Computed values

otherwise H-terminated 4H-SiC(0001) with bilayer steps, reaction N2(g) → N2* (addition to dangling bonds; one N atom bonds to each site) at an atom of a step's edge and a top atom bonded to it (bare C and bare Si), in-plane supercell area 2.62 nm² / r2SCAN+rVV10 (remark: this method missed its lab check on barriers) / activation energy from the adsorbed state 1.18 eV / saddle-point energy relative to the separated reactants 0.92 eV / activation energy of the reverse reaction 0.09 eV / overall energy barrier (largest rise from any state to a later one) 1.18 eV
an adatom of Ti on free-standing monolayer 1T-HfS2 / r2SCAN+rVV10+SOC (remark: such values missed their lab check) / ε(-1/-2) − Ev 1.91 eV / Ec − ε(-1/-2) -0.35 eV / (-1/-2) charge transition level relative to the vacuum level -4.73 eV
the reaction WOCl3* → WOCl2* + Cl* on Si-terminated tetragonal WSi2(112) / rev-vdW-DF2 (remark: this method missed its lab check; the surface itself rearranges) / intrinsic activation energy of the surface step, from the adsorbed reactant 0.05 eV
Ru (0001), bare, reaction [S]* + HfCp(NMe2)3 → NMe2* + [S]Hf(C5H5)(NMe2)2* (HfCp(NMe2)3 = (cyclopentadienyl)tris(dimethylamido)hafnium) at a full inhibitor layer of benzenethiol (bound by PhSH → C6H5* + S* + ½ H2; 1.9 per nm²), in-plane cell area 1.57 nm² / optB88-vdW//r2SCAN+rVV10 (remark: not checked against measurements) / adsorbed-product state energy with respect to the isolated reactants -0.47 eV / ΔE, separated reactants → separated products 3.65 eV
gaseous W(CO)5(N2), name: pentacarbonyl(dinitrogen)tungsten / binary-encounter-Bethe (BEB) theory on Hartree-Fock orbitals with an ωB97M-V threshold (remark: not checked against measurements; its ionization threshold is unsure; Hartree-Fock's electronic state may differ from DFT's) / total electron-impact ionization cross section at 8 eV 0.0111 Å² / total electron-impact ionization cross section at 10 eV 1.04 Å² / total electron-impact ionization cross section at 12 eV 2.12 Å² / total electron-impact ionization cross section at 15 eV 3.45 Å² / total electron-impact ionization cross section at 20 eV 6.09 Å² / total electron-impact ionization cross section at 30 eV 12.3 Å²
gas-phase reaction BMe2(NEtMe) → BHMe2 + MeN=CHMe / r2SCAN-D4//PBE0-D3(BJ) (remark: not checked against measurements) / reaction enthalpy ΔHr at T = 298 K 205.6 kJ/mol
a-InGaZnO4 at a low density of 5.53 g/cm³, O atom (bonded to 1 In and 2 Ga at 1.80 to 2.17 Å), defect-free, melt-quenched sample 7 / HSE06 on r2SCAN geometries (remark: such values missed their lab check; a learned potential made the glass) / oxygen-17 quadrupolar coupling C_Q 5.06 MHz
two-atom system of uncharged B and K in free space, lowest-energy electronic solution found / scalar-relativistic r2SCAN / energy of the HOMO with the atoms 2.2 Å apart -2.84 eV
(2×1) Si(001) at zero adsorbate coverage, reaction NH3(g) → NH2* + H* (dissociative adsorption) at facing atoms of two dimer rows (bare Si and bare Si), A_cell = 2.36 nm² / r2SCAN+rVV10 (remark: this method missed its lab check on barriers; the path was followed in a higher electronic state) / activation energy from the adsorbed state 1.24 eV / relative energy of the TS (separated reactants = 0) -0.42 eV / activation barrier for the reverse reaction 1.81 eV
the reaction Mo(C6H6)(CO)* → Mo(C6H6)* + CO* on Mo(110) precovered with 8.0 O per nm², 1.12 nm² cell / RPBE//rev-vdW-DF2 (remark: this method puts whole depositions too far uphill; the layer rearranges into a higher form than its reference, and a lower one may exist) / ΔE of reaction with adsorbates at infinite separation 0.35 eV
Ru4Al3B2 in P4/mmm, r2SCAN structure / HSE06 hybrid DFT / Sharvin conductance per unit area through the (001) plane 0.325 ×10¹⁵ S/m² / Sharvin conductance per unit area through the (100) plane 0.238 ×10¹⁵ S/m² / Sharvin conductance per unit area through the (110) plane 0.236 ×10¹⁵ S/m² / Sharvin conductance per unit area through the (101) plane 0.319 ×10¹⁵ S/m² / Sharvin conductance per unit area through the (111) plane 0.313 ×10¹⁵ S/m²
Mo2N in I41/amd, freestanding 0.46-nm-diameter nanowire oriented along the [100] direction, 6 atoms per unit cell, composition Mo4N2 / RPBE on rescaled r2SCAN geometries (remark: run without spin, though it may be magnetic) / density of states at the Fermi level 1.07 states/(eV atom)
amorphous In-Ga-Zn oxide (In:Ga:Zn = 2:1:2), O atom (bonded to 1 In, 1 Ga and 1 Zn; 3.01 Å from the defect) at an O vacancy (charge 0; the missing O was bonded to 1 In, 1 Ga and 1 Zn; nearest metals Ga at 1.5 Å, Zn at 1.6 Å, In at 2.2 Å, Zn at 3.3 Å and Zn at 3.4 Å) / HSE06 on r2SCAN geometries (remark: such values missed their lab check; a learned potential made the glass) / oxygen-17 quadrupolar coupling C_Q 4.77 MHz
m-HfO2, Sn_Hf–V_O center, charge +2, on the O site with 3 Hf at 2.04 to 2.14 Å, atom: Hf with 6 O at 2.03 to 2.19 Å, 2.3 Å from the defect / r2SCAN ΔSCF (remark: such values missed their lab check, which had only other elements; the frozen core may make Hf's shifts 10 to 20% too large) / binding-energy shift of the Hf 4f photoemission peak from its position in the defect-free material 0.61 eV / Hf 4f initial-state CLS vs. defect-free bulk 0.60 eV / screening contribution to the Hf 4f binding-energy shift with respect to the pristine crystal 0.01 eV
Mo5Si3 in I4/mcm, V_Mo defect, the 16k Mo site / r2SCAN + dilute-defect thermodynamics (remark: not checked against measurements) / effective energy of formation of the defect at low temperature, stoichiometric crystal 1.87 eV
Si-substituted Pca2₁ Hf0.5Zr0.5O2, 3.12% of cation sites, zero stress, single Zr16Hf15SiO64 SQS, homogeneous polarization switching via the tetragonal phase / DFT (PBEsol) (remark: the same calculation in r2SCAN+rVV10 missed its lab check; real films switch at far lower fields) / forward-switching intrinsic Ec, from the steepest gradient of the energy–polarization path 10.0 MV/cm / backward intrinsic coercive field (maximum-slope estimate from the switching path) 9.1 MV/cm